First-principles data

vdW-DF-cx gives Sc3Pd2Zn3 (space group P-62m, #189) an electronic DOS in a window of about ±0.4 eV centered on the Fermi energy of 0.688 states/eV per atom. DFT-LDA gives the (11-20) surface of Ga4NP2As (space group P3m1) (5.6 Å film) an ionization energy of 5.52 eV. PET-OMAD-S (machine-learned potential) predicts that Pd4Si (space group P4/nbm, #125) has a Voigt–Reuss–Hill shear modulus of 47.51 GPa, a Hill-averaged Young's modulus of 131.1 GPa, an elastic modulus C11 of 264.4 GPa, an elastic modulus C12 of 166.2 GPa, an elastic modulus C13 of 136.8 GPa and an elastic modulus C33 of 235.7 GPa. Measurements on Pd4Si (amorphous) find a shear modulus of 35.5 GPa (293 K) and a Young's modulus of 88 GPa. r2SCAN+SOC gives Ti2CN (space group P3m1, #156) an electronic DOS in a window of about ±0.4 eV centered on the Fermi energy of 0.303 states/eV per atom.